Q: What does r2SCAN+rVV10 give for Bi7Ge8NbTe20 (Cm)?
A: The shear modulus G is 17 GPa and the modulus of elasticity is 44 GPa.

Task: estimate the r2SCAN result for BiMgK (P4/nmm, no. 129).
Answer: shear modulus G 14 GPa and modulus of elasticity 36 GPa

Q: What does r2SCAN give for CrScO<sub>3</sub> (Pnma, no. 62)?
A: The shear modulus G is 107 GPa and the modulus of elasticity is 276 GPa.

Task: estimate the r2SCAN result for BiPb<sub>7</sub>Rb<sub>24</sub>F<sub>48</sub> (P1, no. 1).
Answer: shear modulus G 9 GPa and modulus of elasticity 24 GPa

Task: estimate the r2SCAN result for Ga<sub>2</sub>CuAsTe<sub>2</sub> (I-4m2, no. 119).
Answer: shear modulus G 33 GPa and modulus of elasticity 83 GPa

Q: What does r2SCAN+rVV10 give for Al<sub>2</sub>CuAgS<sub>4</sub> (I-42m, no. 121)?
A: The shear modulus G is 27 GPa and the modulus of elasticity is 73 GPa.

Q: What does PBEsol give for Nb4As3 (Cmcm)?
A: The shear modulus G is 86 GPa and the modulus of elasticity is 223 GPa.

Task: estimate the r2SCAN+rVV10 result for ZnAg<sub>3</sub>Ca<sub>4</sub> (Pmm2, no. 25).
Answer: shear modulus G 17 GPa and modulus of elasticity 45 GPa

Q: What does r2SCAN give for FeTa<sub>4</sub>Si (P4/mcc, no. 124)?
A: The shear modulus G is 124 GPa and the modulus of elasticity is 314 GPa.

Q: What does r2SCAN give for Al<sub>11</sub>AuMg<sub>17</sub> (Cm, no. 8)?
A: The shear modulus G is 27 GPa and the modulus of elasticity is 70 GPa.

Q: What does r2SCAN+rVV10 give for Sc<sub>2</sub>Se<sub>3</sub>O<sub>9</sub> (P6<sub>3</sub>/m, no. 176)?
A: The shear modulus G is 15 GPa and the modulus of elasticity is 38 GPa.

Task: estimate the r2SCAN result for Y<sub>4</sub>CSe<sub>3</sub> (I4/mmm, no. 139).
Answer: shear modulus G 56 GPa and modulus of elasticity 138 GPa

Task: estimate the r2SCAN result for RuBe<sub>15</sub>O<sub>16</sub> (Cm, no. 8).
Answer: shear modulus G 137 GPa and modulus of elasticity 338 GPa

Q: What does r2SCAN give for Au<sub>3</sub>NaCs<sub>3</sub> (C2/m, no. 12)?
A: The shear modulus G is 7 GPa and the modulus of elasticity is 18 GPa.

Q: What does r2SCAN give for WY<sub>6</sub>O<sub>12</sub> (R-3, no. 148)?
A: The shear modulus G is 73 GPa and the modulus of elasticity is 190 GPa.

Q: What does r2SCAN give for DyAuGe (P63mc)?
A: The shear modulus G is 51 GPa and the modulus of elasticity is 131 GPa.

Q: What does r2SCAN give for Al<sub>4</sub>Pa (Imma, no. 74)?
A: The shear modulus G is 60 GPa and the modulus of elasticity is 149 GPa.

Task: estimate the r2SCAN result for FeMo<sub>2</sub>B<sub>2</sub> (P4/mbm, no. 127).
Answer: shear modulus G 188 GPa and modulus of elasticity 463 GPa

Q: What does PBEsol give for ordered Ba<sub>0.875</sub>Ca<sub>0.125</sub>O<sub>2</sub> (Cm, no. 8)?
A: The shear modulus G is 35 GPa and the modulus of elasticity is 90 GPa.

Task: estimate the r2SCAN result for PtEr<sub>2</sub>S (Cmcm, no. 63).
Answer: shear modulus G 49 GPa and modulus of elasticity 127 GPa

Task: estimate the r2SCAN result for CuScGe (P6<sub>3</sub>mc, no. 186).
Answer: shear modulus G 76 GPa and modulus of elasticity 186 GPa

Task: estimate the r2SCAN+rVV10 result for TmSm<sub>3</sub>O<sub>6</sub> (Ia-3, no. 206).
Answer: shear modulus G 60 GPa and modulus of elasticity 159 GPa

Q: What does r2SCAN give for TiHf<sub>2</sub>C<sub>2</sub> (C2/m, no. 12)?
A: The shear modulus G is 132 GPa and the modulus of elasticity is 321 GPa.

Q: What does r2SCAN give for NdNi2Si2 (I4/mmm)?
A: The shear modulus G is 75 GPa and the modulus of elasticity is 191 GPa.

Task: estimate the r2SCAN+rVV10 result for Sb5Se8 (F-43m).
Answer: shear modulus G 4 GPa and modulus of elasticity 12 GPa

Q: What does r2SCAN+U+rVV10 give for CsMn4Cl9 (I41/a)?
A: The shear modulus G is 12 GPa and the modulus of elasticity is 31 GPa.

Task: estimate the r2SCAN+rVV10 result for ordered Mg<sub>0.75</sub>Zn<sub>0.25</sub>S (Pmn2<sub>1</sub>, no. 31).
Answer: shear modulus G 23 GPa and modulus of elasticity 61 GPa

Task: estimate the r2SCAN result for Rh<sub>2</sub>Ni<sub>3</sub> (Immm, no. 71).
Answer: shear modulus G 106 GPa and modulus of elasticity 275 GPa

Task: estimate the r2SCAN+rVV10 result for ZnCN<sub>2</sub> (R-3m, no. 166).
Answer: shear modulus G 31 GPa and modulus of elasticity 87 GPa

In experiments on AlTi (γ, P4/mmm), the shear modulus is 70.1 GPa and the Young's modulus is 170 GPa (approximate value).
Task: estimate the r2SCAN result for γ-AlTi.
Answer: shear modulus G 77 GPa and modulus of elasticity 189 GPa

Task: estimate the r2SCAN+rVV10 result for CdGaSbS (R3m).
Answer: shear modulus G 26 GPa and modulus of elasticity 68 GPa

Task: estimate the r2SCAN result for Ni<sub>4</sub>Th<sub>3</sub>Ge<sub>4</sub> (Immm, no. 71).
Answer: shear modulus G 56 GPa and modulus of elasticity 148 GPa